Calculated properties

With PBEsol against the same mixture, we obtain for CuNiO2 (space group P3_121, #152) (compare: mixture) a PBEsol energy relative to the mixture of competing phases of 26 meV atom⁻¹.
Calculations on BeCuGeLi (space group F-43m, #216) with r2SCAN meta-GGA yield a ρ_calc of 5.32 g/cm³, an E_hull (compound itself excluded from the hull) of 235 meV atom⁻¹, an energy of cohesion of 3.29 eV atom⁻¹ and an electronic DOS g(EF) of 0.11 per eV per atom.
With r2SCAN meta-GGA, we obtain for Cu3O7Y3 (space group Cm, #8) a ρ_calc of 5.09 g/cm³, an E_hull (compound itself excluded from the hull) of 67 meV atom⁻¹ and an energy of cohesion of 5.84 eV atom⁻¹.
With r2SCAN meta-GGA, we obtain for PdSb2Y (space group P4/nmm, #129) (spin polarisation off) a ΔHf of -0.87 eV atom⁻¹.
Calculations on CuHfRbTe3 (space group Cmcm, #63) (spin polarisation off) with DFT (PBE) yield a volume of 31.6 Å³/atom.
With r²SCANh, we obtain for LiScTiO4 (space group P1) a computed Eg (direct) of 4.75 eV and a ρ_calc of 3.60 g/cm³.
With r2SCAN meta-GGA, we obtain for Th3NbAlSn4 (space group Cmcm) a magnetic moment of 0.00 μB/atom.
Calculations on AsPrTeTh (space group R3m, #160) with r²SCAN+rVV10 (remark: 4f moments left out) yield a magnetic moment of 0.00 μB/atom.